{"compound": "SrScZnTaO6", "space_group": "No. 216", "method": "PBE", "me* [mₑ]": 1.27}